Calculated properties

With r2SCAN, we obtain for the (11-20) ScZrIn surface (space group P6₃/mmc, hexagonal) (terminated by ScZrIn over ScZrIn) a specific surface energy of 1.35 J/m². Calculations on the (001) AgAl(SO₄)₂ surface (space group C2/m, monoclinic) (terminated by half a layer of Ag over O, from the bulk band edges) with HSE06 yield a CBM depth below vacuum of 1.24 eV.